optB88-vdW run on vanadium(IV) selenide (VSe2), nanosheet, +1% uniaxial strain along a shortest lattice vector (remark: not the ground state) finished: electron work function = 5.22 eV
DFT-PBEsol run on SeTeZr, nanosheet finished: electron work function = 4.97 eV
DFT (r2SCAN) run on AsClCuIn, nanosheet (remark: doubtful) finished: electron work function = 4.24 eV
DFT (LDA) run on MoReS4, nanosheet, -3% biaxial strain in its plane finished: electron work function = 4.67 eV
DFT-PBEsol run on GaGeSbTe4, nanosheet (remark: doubtful) finished: electron work function = 4.58 eV
DFT-PBE run on MoReS2Se2, nanosheet (remark: doubtful) finished: electron work function = 4.07 eV
RPBE run on SSnTe, nanosheet (remark: doubtful) finished: electron work function = 4.99 eV
DFT-PBE run on CuO6Sn5, nanosheet finished: electron work function = 4.48 eV
DFT (r2SCAN) run on S2Se2SnZr, nanosheet finished: electron work function = 6.24 eV
DFT (r2SCAN) run on niobium(IV) telluride (NbTe2), nanosheet (remark: doubtful) finished: electron work function = 4.75 eV
DFT (LDA) run on ordered Ta0.75Nb0.25S2, nanosheet finished: electron work function = 6.21 eV
DFT-PBE run on NbTe4W, nanosheet, +2% biaxial strain in its plane finished: electron work function = 4.95 eV
DFT-PBE run on BiGeS4Sb, nanosheet (remark: doubtful) finished: electron work function = 5.17 eV
hybrid DFT (HSE06) run on HfMoTe4, nanosheet, +0.8% biaxial strain in its plane (remark: doubtful: the k-mesh, or the interpolation on it, may be too coarse) finished: electron work function = 5.43 eV
hybrid DFT (HSE06) run on AsMn2PS6, nanosheet (remark: doubtful) finished: electron work function = 5.92 eV
DFT-PBE run on PTe2TiZr, nanosheet, +4.8% uniaxial strain in its plane, at right angles to a shortest lattice vector finished: electron work function = 5.06 eV
DFT (r2SCAN) run on Ni3Te8V, nanosheet, +1.5% biaxial strain in its plane finished: electron work function = 4.67 eV
DFT (LDA) run on MoNbS4, nanosheet, -2% biaxial strain in its plane finished: electron work function = 6.19 eV
DFT (r2SCAN) run on Te4VW, nanosheet, on the lattice of WMoTe4 (remark: doubtful) finished: electron work function = 4.97 eV
DFT (LDA) run on TaTiMo2Se8, sheet finished: electron work function = 5.75 eV
DFT-PBEsol run on CoSb2Te4, nanosheet finished: electron work function = 4.14 eV
DFT (r2SCAN) run on MoSe4Sn, nanosheet, +2.4% uniaxial strain in its plane, at right angles to a shortest lattice vector finished: electron work function = 5.60 eV
HSEsol run on gallium monophosphide (GaP), nanosheet finished: electron work function = 5.96 eV
DFT-PBEsol run on Mo2Se6Ti, nanosheet finished: electron work function = 5.17 eV
DFT-PBEsol run on tantalum(IV) oxide (TaO2), nanosheet finished: electron work function = 5.19 eV
DFT-PBE run on HfSeTe, nanosheet finished: electron work function = 4.71 eV
DFT-PBE run on WMo2ReS8, sheet finished: electron work function = 4.29 eV
DFT (r2SCAN) run on MoS2Se2Ti, nanosheet finished: electron work function = 5.34 eV
TPSS run on HfS2Se2Sn, nanosheet, +0.8% uniaxial strain in its plane, at right angles to a shortest lattice vector (remark: doubtful) finished: electron work function = 6.08 eV
DFT-PBEsol run on PtS2Se2W, nanosheet finished: electron work function = 5.08 eV
rVV10 run on ReW2S3Se3, sheet (remark: doubtful) finished: electron work function = 4.23 eV
DFT-PBEsol run on elemental silicon (Si), nanosheet finished: electron work function = 4.65 eV